Simulation summary

Formula; Space group; Case; Functional; Average volume per atom [Å3/atom]
Co2NiSi6; P-3m1, No. 164; +2.4% (11-20) biaxial strain; GFN1-xTB (tight binding); 14.3